DFT results

## amorphous InGaZnO4 cooled from the melt at 270 K/ps, Zn atom (bonded to 5 O; 2.48 Å from the defect) at interstitial H (charge +1; as a hydroxyl; nearest metals Zn at 2.5 Å, Ga at 2.6 Å, In at 2.6 Å, Zn at 2.9 Å and In at 3.1 Å)
r²SCAN results
remark: such values missed their lab check; a learned potential made the glass
quadrupole coupling C_Q of ⁶⁷Zn: -7.7 MHz
field-gradient asymmetry η: 0.30